Calculations on the reaction Ru(dmbd)(CO)3 → Ru(dmbd)(CO)2* + CO* (Ru(dmbd)(CO)3 = tricarbonyl(2,3-dimethylbutadiene)ruthenium) at a full inhibitor layer of butylphosphonic acid (bound by BuPO3H2 → PC4H10O3* + ½ H2; 5.7 per nm²), less one molecule per cell, on bare ruthenium(0001) (surface cell area 1.57 nm², p = 10 Pa) with transition-state theory on optB88-vdW//r2SCAN+rVV10 (remark: not checked against measurements; from a constrained structure, not a true saddle; the final products' energy is unknown; the reference layer relaxed to a lower form; the top may be a constrained point on the way into the layer; with estimated vibrations) yield a log10 of the site-normalised net rate (s⁻¹) at 150 °C, parallel reactions not considered of -31.4, a log10 of the site-normalised net rate (s⁻¹) at 250 °C, parallel reactions not considered of -25.9 and a log10 of the site-normalised net rate (s⁻¹) at 350 °C, parallel reactions not considered of -22.1.
Calculations on SiClN(CH3)2/IrSi(011), Si-terminated, axes b < a < c with rev-vdW-DF2 yield a net Bader charge of the adsorbate of 0.43 e, a ΔΦ upon adsorption (1 adsorbate per 1.57 nm²) of -0.53 eV and a highest harmonic vibrational frequency of the adsorbate of 3031 1/cm.